With r2SCAN, we obtain for fluorite-type AuIn2 (under uniaxial strain of +0.75% in the [111] direction) a DOS near EF (about ±0.2 eV) of 0.332 states/eV per atom, an average vF of 12.13 10⁵ m/s, an E(ε) − E(0) of 0.057 meV/atom and a uniaxial tensile stress (negative in compression) of 0.264 GPa.
Calculations on monoclinic Cd4ZnHgSe5Te (Cm, no. 8) (under uniaxial strain of +3% in the [001] direction) with Stillinger-Weber (force field) yield an average volume per atom of 28.1 Å^3/atom.
With PET-OMat-S (machine-learned potential), we obtain for orthorhombic Ca2Cu (Pnma, no. 62) a formation energy from the elements of -0.07 eV atom⁻¹.
With r2SCAN, we obtain for Magnéli phase V8O15 a first-shell V bond distance (max.) of 2.150 Å.
Calculations on L10 FeNi (P4/mmm) with r2SCAN-L yield a DOS near EF (about ±0.2 eV) of 0.598 states/eV per atom, an average vF of 4.832 10⁵ m/s, a degree of spin polarisation around EF of -50.52 % and a max. atomic spin moment ms of 2.712 μB. As measured, Fe0.5Ni0.5 (alloy, Fm-3m) has an ordered moment of 2.54 μB (single crystal, for Fe, 300 K, disordered, neutron scattering).
Calculations on monoclinic Sr2Pb2Mg2P2BiSb (Cm, no. 8) with PET-MAD-S 1.6 (machine-learned potential) yield a lowest zone-center optical phonon frequency (negative if imaginary) of 26.08 cm⁻¹.
With CHGNet 0.3.0+D3(BJ) (machine-learned potential), we obtain for alpha-vanadium pentoxide (Pmmn, no. 59) (sheared by +1.5% between the [001] and [010] axes) an E(ε) − E(0) of 0.242 meV/atom and a shear stress τ of 0.397 GPa.
With PBEsol, we obtain for trigonal Co2Pt (P-3m1, no. 164) (-1% (0001) biaxial strain) a DOS near EF (about ±0.2 eV) of 0.816 states/eV per atom, an average vF of 4.100 10⁵ m/s, a degree of spin polarisation around EF of -58.78 %, a max. atomic spin moment ms of 1.746 μB, an orbital moment of the most magnetic element of 0.083 μB and an avg. in-plane stress (+ = tension) of -5.649 GPa.
Calculations on BaRh3Pb2 (P6/mmm) with HSE06 (remark: doubtful: it includes the strain energy of another functional's geometry) yield a formation energy from the elements of -0.44 eV atom⁻¹.
Calculations on rhombohedral As2SeTe2 (R-3m, no. 166) with OFR2 yield a me* of 0.10 mₑ.
Calculations on orthorhombic TaTiIr10 (Pmmm, no. 47) (+2% (001) biaxial strain) with PBEsol yield an average volume per atom of 14.6 Å^3/atom.
Calculations on trigonal ordered RuSi0.5Ge0.5 (P3m1, no. 156) with PET-OMAD-S (machine-learned potential) yield a speed of sound (shear waves, polycrystal) of 3.166 km/s and a Debye characteristic temperature from elastic data of 450.0 K.